Within B3PW91, C18H22As2O4 (P-1, No. 2) is found to have a calculated band gap of 4.02 eV.

BaPbTiNbO6 (I4/mmm, No. 139) was studied in DFT-r2SCAN, where its density of states within about 0.4 eV of the Fermi level equals 0.239 states/eV per atom.

Within MGGAC, Sn3Ge2Si3 (P3m1) is found to have a density of states within about 0.2 eV of the Fermi level of 0.115 states/eV per atom.

Within DFT-PBEsol, SbAlPAs (Cm) is found to have a volume of 24.0 Å³/atom.